DFT results

## Mg4B6O13 (I-43m)
r²SCAN results
bulk modulus B: 183 GPa

## Na4Ga3Ge3O12Br (P-43n)
r²SCAN results
r2SCAN high-frequency relative permittivity: 2.54

## ZrSnO4 (Cmmm), (110) surface
r²SCAN results
specific surface energy: 1.4 J m⁻²

## lead tungsten oxide Pb3W2O9 (R-3c, #167)
r²SCANh results
formation energy from the elements: -1.8 eV atom⁻¹

## TiNb3V7Mo (Cm)
isotropic Eliashberg theory in r²SCAN results
isotropic Eliashberg Tc (r2SCAN, SOC-corrected where applicable): 0.7 K

## YAgTe2 (R3m)
HSE06 results
volume: 32 Å3/atom

## Cu3SiSe3 (R-3, #148)
r²SCANh results
remark: without LO-TO splitting
highest Γ-point phonon frequency: 482 cm⁻¹

## TaOBr3 (P4_2/mnm, #136)
BSE on r²SCAN results
O K-edge linear dichroism: 4.09 Mb
BSE core-exciton binding energy of the first O K-edge peak: 0.6 eV

## PbGe5O12 (P2), (111) surface
r²SCAN results
specific surface energy: 1.2 J m⁻²

## CuSi2N3 (Cmc21)
HSE06 results
calculated VBM–CBM gap: 3.5 eV

## TaMgLaBaO6 (C2/m, #12)
HSE06 results
calculated minimum vertical gap between the valence and conduction bands: 5.73 eV

## ZnTlRbSiTe4 (C2/c, #15), temperature: 300
r²SCAN results
κL,c(300 K) from DFT (r2SCAN) + phonon BTE: 0.19 W/mK

## TlPb2LaSnSe4S (P63mc)
r²SCAN results
net magnetic moment μ: 0.0 μ_B/atom

## magnesium zirconium tantalum nitride Mg5ZrTa2N8 (Cm, #8)
r²SCAN results
net magnetic moment μ: 0.0 μ_B/atom

## intermetallic Hf3Ag (Pm-3m, #221)
r²SCAN results
theoretical density: 12.96 g/cm3
energy relative to competing phases: 221 meV atom⁻¹
cohesive energy (E_coh): 5.35 eV atom⁻¹
total density of states (TDOS) at EF: 1.70 per eV per atom

## magnesium titanium nitride Mg3Ti4N7 (C2/m, #12), spin-orbit: if heavy
phonons alone in r²SCAN, at 300 K results
phonon-limited electrical resistivity at 300 K: 52.39 μΩ-cm
electron mean free path λ at 300 K (r2SCAN, with any SOC correction): 5.2 nm

## scandium magnesium aluminum boride ScMg3Al4B16 (P6/mmm, #191), (10-12) facet
r²SCAN results
specific surface energy: 2.3 J m⁻²

## chalcopyrite ZnSiSb2
r²SCAN+rVV10 results
net magnetic moment μ: 0.0 μ_B/atom

## La4In3 (R-3)
r²SCAN results
maximum local magnetic moment: 0.32 Bohr magnetons
net magnetization: 0.00 T
magnitude of the spin polarization at the Fermi level: 0.00 %
ferromagnetic stabilization energy relative to the lowest competing magnetic order: -13 meV per magnetic atom

## Ba10Au5Al (Fmm2), (101) surface
r²SCAN results
specific surface energy: 0.3 J m⁻²

## La3Sb5Te12 (R3m, #160)
optB86b-vdW results
net magnetic moment μ: 0.0 μ_B/atom

## Ga10Zn2SiAs2Te13 (P1, #1)
r²SCAN results
volume: 30 Å3/atom

## tantalum rhenium carbide TaRe3C2 (P-6m2, #187)
r²SCAN results
net magnetic moment μ: 0.0 μ_B/atom

## ZrGeO4 (I4_1/a, #88)
r²SCAN results
elastic shear modulus: 98 GPa
elastic modulus (E): 257 GPa